DFT results

compound & symmetry & case & theory & result \\
\hline
trigonal Li₆MgPb₂ & P3̄m1 & - & G₀W₀@r2SCAN & excited-electron lifetime at 2 eV from one-shot GW 7.2 fs; λ_IMFP of electrons at an energy of 2 eV (G0W0) 4.1 nm; λ_IMFP of electrons at an energy of 5 eV (G0W0) 1.6 nm; hot-hole lifetime at 2 eV (G0W0) 4.7 fs; inelastic mean free path (IMFP) of 2 eV holes from G₀W₀ 2.6 nm \\
cubic CN₃Ta₄ & Pm3̄m & - & G₀W₀@r2SCAN & excited-electron lifetime at 2 eV from one-shot GW 6.6 fs; λ_IMFP of electrons at an energy of 2 eV (G0W0) 3.8 nm; λ_IMFP of electrons at an energy of 5 eV (G0W0) 1.5 nm; hot-hole lifetime at 2 eV (G0W0) 8.1 fs; inelastic mean free path (IMFP) of 2 eV holes from G₀W₀ 7.3 nm \\
tetragonal Cu₂NbNi₅ & I4/mmm & start: r²SCAN & G₀W₀@r2SCAN & excited-electron lifetime at 2 eV from one-shot GW 3.7 fs; λ_IMFP of electrons at an energy of 2 eV (G0W0) 1.5 nm; hot-hole lifetime at 2 eV (G0W0) 2.6 fs; inelastic mean free path (IMFP) of 2 eV holes from G₀W₀ 0.4 nm; λ_IMFP of electrons at an energy of 5 eV (G0W0) 1.3 nm \\
Rh3Tl2S2 & R-3m & - & G₀W₀@r2SCAN & excited-electron lifetime at 2 eV from one-shot GW 4.4 fs; λ_IMFP of electrons at an energy of 2 eV (G0W0) 2.2 nm; λ_IMFP of electrons at an energy of 5 eV (G0W0) 1.35 nm; hot-hole lifetime at 2 eV (G0W0) 2.4 fs; inelastic mean free path (IMFP) of 2 eV holes from G₀W₀ 0.5 nm \\
YRh2Si & P63/mmc & - & G₀W₀@r2SCAN & excited-electron lifetime at 2 eV from one-shot GW 10.2 fs; λ_IMFP of electrons at an energy of 2 eV (G0W0) 2.3 nm; λ_IMFP of electrons at an energy of 5 eV (G0W0) 0.5 nm; hot-hole lifetime at 2 eV (G0W0) 7.7 fs; inelastic mean free path (IMFP) of 2 eV holes from G₀W₀ 2.1 nm \\
monoclinic Al₂Cu₄Mg₃ & C2/m & - & G₀W₀@r2SCAN & excited-electron lifetime at 2 eV from one-shot GW 13.6 fs; λ_IMFP of electrons at an energy of 2 eV (G0W0) 8.9 nm; λ_IMFP of electrons at an energy of 5 eV (G0W0) 2.14 nm; hot-hole lifetime at 2 eV (G0W0) 13.0 fs; inelastic mean free path (IMFP) of 2 eV holes from G₀W₀ 6.1 nm \\
tetragonal tantalum disilicide & I4/mmm & - & G₀W₀@r2SCAN & excited-electron lifetime at 2 eV from one-shot GW 17.1 fs; λ_IMFP of electrons at an energy of 2 eV (G0W0) 13.4 nm; λ_IMFP of electrons at an energy of 5 eV (G0W0) 2.5 nm; hot-hole lifetime at 2 eV (G0W0) 8.9 fs; inelastic mean free path (IMFP) of 2 eV holes from G₀W₀ 5.2 nm \\
rhombohedral Au₂Pt₃ & R3̄m & - & G₀W₀@r2SCAN & excited-electron lifetime at 2 eV from one-shot GW 7.9 fs; λ_IMFP of electrons at an energy of 2 eV (G0W0) 10.2 nm; λ_IMFP of electrons at an energy of 5 eV (G0W0) 2.96 nm; hot-hole lifetime at 2 eV (G0W0) 2.9 fs; inelastic mean free path (IMFP) of 2 eV holes from G₀W₀ 1.1 nm \\
rhombohedral Hf₃N₄Zr & R3̄m & start: r²SCAN & G₀W₀@r2SCAN & excited-electron lifetime at 2 eV from one-shot GW 7.5 fs; λ_IMFP of electrons at an energy of 2 eV (G0W0) 6.9 nm; hot-hole lifetime at 2 eV (G0W0) 6.7 fs; inelastic mean free path (IMFP) of 2 eV holes from G₀W₀ 6.7 nm; λ_IMFP of electrons at an energy of 5 eV (G0W0) 1.0 nm \\
rhombohedral N₄Y₃Zr & R3̄m & - & G₀W₀@r2SCAN & excited-electron lifetime at 2 eV from one-shot GW 4.8 fs; λ_IMFP of electrons at an energy of 2 eV (G0W0) 3.5 nm; λ_IMFP of electrons at an energy of 5 eV (G0W0) 1.1 nm; hot-hole lifetime at 2 eV (G0W0) 30.3 fs; inelastic mean free path (IMFP) of 2 eV holes from G₀W₀ 9.1 nm \\
hexagonal Cu₄InLu & P6₃mc & start: r²SCAN & G₀W₀@r2SCAN & excited-electron lifetime at 2 eV from one-shot GW 12.4 fs; λ_IMFP of electrons at an energy of 2 eV (G0W0) 3.2 nm; hot-hole lifetime at 2 eV (G0W0) 20.2 fs; inelastic mean free path (IMFP) of 2 eV holes from G₀W₀ 4.7 nm; λ_IMFP of electrons at an energy of 5 eV (G0W0) 1.47 nm \\
hexagonal MgRh₂ & P6₃/mmc & start: r²SCAN & G₀W₀@r2SCAN & excited-electron lifetime at 2 eV from one-shot GW 5.3 fs; λ_IMFP of electrons at an energy of 2 eV (G0W0) 3.3 nm; hot-hole lifetime at 2 eV (G0W0) 2.9 fs; inelastic mean free path (IMFP) of 2 eV holes from G₀W₀ 1.0 nm; λ_IMFP of electrons at an energy of 5 eV (G0W0) 1.4 nm \\
Hf5ZrN3 & C2/m & - & G₀W₀@r2SCAN & excited-electron lifetime at 2 eV from one-shot GW 5.7 fs; λ_IMFP of electrons at an energy of 2 eV (G0W0) 1.9 nm; λ_IMFP of electrons at an energy of 5 eV (G0W0) 0.6 nm; hot-hole lifetime at 2 eV (G0W0) 3.7 fs; inelastic mean free path (IMFP) of 2 eV holes from G₀W₀ 0.9 nm \\
monoclinic Bi₃Sb₂Te₂ & C2/m & - & G₀W₀@r2SCAN & excited-electron lifetime at 2 eV from one-shot GW 7.6 fs; λ_IMFP of electrons at an energy of 2 eV (G0W0) 3.3 nm; λ_IMFP of electrons at an energy of 5 eV (G0W0) 1.4 nm; hot-hole lifetime at 2 eV (G0W0) 11.9 fs; inelastic mean free path (IMFP) of 2 eV holes from G₀W₀ 6.0 nm \\
tetragonal Hf₃Ir & I4̄2m & - & G₀W₀@r2SCAN & excited-electron lifetime at 2 eV from one-shot GW 4.88 fs; λ_IMFP of electrons at an energy of 2 eV (G0W0) 0.7 nm; λ_IMFP of electrons at an energy of 5 eV (G0W0) 0.3 nm; hot-hole lifetime at 2 eV (G0W0) 2.7 fs; inelastic mean free path (IMFP) of 2 eV holes from G₀W₀ 0.8 nm \\
rhombohedral molybdenum triboride & R3̄m & - & G₀W₀@r2SCAN & excited-electron lifetime at 2 eV from one-shot GW 9.2 fs; λ_IMFP of electrons at an energy of 2 eV (G0W0) 4.0 nm; λ_IMFP of electrons at an energy of 5 eV (G0W0) 1.2 nm; hot-hole lifetime at 2 eV (G0W0) 16.4 fs; inelastic mean free path (IMFP) of 2 eV holes from G₀W₀ 5.3 nm \\
monoclinic Hf₂Se₃ & Cc & - & G₀W₀@r2SCAN & excited-electron lifetime at 2 eV from one-shot GW 4.1 fs; λ_IMFP of electrons at an energy of 2 eV (G0W0) 0.8 nm; λ_IMFP of electrons at an energy of 5 eV (G0W0) 0.4 nm; hot-hole lifetime at 2 eV (G0W0) 15.2 fs; inelastic mean free path (IMFP) of 2 eV holes from G₀W₀ 5.73 nm \\
orthorhombic AgBi₃ & Imm2 & - & G₀W₀@r2SCAN & excited-electron lifetime at 2 eV from one-shot GW 8.8 fs; λ_IMFP of electrons at an energy of 2 eV (G0W0) 7.1 nm; λ_IMFP of electrons at an energy of 5 eV (G0W0) 2.0 nm; hot-hole lifetime at 2 eV (G0W0) 7.6 fs; inelastic mean free path (IMFP) of 2 eV holes from G₀W₀ 5.4 nm \\
TiCo4Al3 & R-3m & start: r²SCAN & G₀W₀@r2SCAN & excited-electron lifetime at 2 eV from one-shot GW 7.5 fs; λ_IMFP of electrons at an energy of 2 eV (G0W0) 1.35 nm; hot-hole lifetime at 2 eV (G0W0) 6.0 fs; inelastic mean free path (IMFP) of 2 eV holes from G₀W₀ 0.5 nm; λ_IMFP of electrons at an energy of 5 eV (G0W0) 1.2 nm \\
trigonal Cu₃In₂ & P3̄m1 & - & G₀W₀@r2SCAN & excited-electron lifetime at 2 eV from one-shot GW 15.7 fs; λ_IMFP of electrons at an energy of 2 eV (G0W0) 18.3 nm; λ_IMFP of electrons at an energy of 5 eV (G0W0) 4.6 nm; hot-hole lifetime at 2 eV (G0W0) 18.1 fs; inelastic mean free path (IMFP) of 2 eV holes from G₀W₀ 3.2 nm \\
γ-titanium aluminide & P4/mmm & - & G₀W₀@r2SCAN & excited-electron lifetime at 2 eV from one-shot GW 4.18 fs; λ_IMFP of electrons at an energy of 2 eV (G0W0) 1.6 nm; λ_IMFP of electrons at an energy of 5 eV (G0W0) 0.7 nm; hot-hole lifetime at 2 eV (G0W0) 4.3 fs; inelastic mean free path (IMFP) of 2 eV holes from G₀W₀ 2.1 nm \\
tetragonal tungsten disilicide & I4/mmm & - & G₀W₀@r2SCAN & excited-electron lifetime at 2 eV from one-shot GW 26.1 fs; λ_IMFP of electrons at an energy of 2 eV (G0W0) 17.1 nm; λ_IMFP of electrons at an energy of 5 eV (G0W0) 4.2 nm; hot-hole lifetime at 2 eV (G0W0) 23.8 fs; inelastic mean free path (IMFP) of 2 eV holes from G₀W₀ 12.25 nm \\
YAu8Al4 & I4/mmm & - & G₀W₀@r2SCAN & excited-electron lifetime at 2 eV from one-shot GW 12.2 fs; λ_IMFP of electrons at an energy of 2 eV (G0W0) 6.2 nm; λ_IMFP of electrons at an energy of 5 eV (G0W0) 1.8 nm; hot-hole lifetime at 2 eV (G0W0) 10.1 fs; inelastic mean free path (IMFP) of 2 eV holes from G₀W₀ 6.7 nm \\
hexagonal AsRh₂Sn & P6̄m2 & - & G₀W₀@r2SCAN & excited-electron lifetime at 2 eV from one-shot GW 8.0 fs; λ_IMFP of electrons at an energy of 2 eV (G0W0) 5.0 nm; λ_IMFP of electrons at an energy of 5 eV (G0W0) 1.4 nm; hot-hole lifetime at 2 eV (G0W0) 5.4 fs; inelastic mean free path (IMFP) of 2 eV holes from G₀W₀ 1.2 nm \\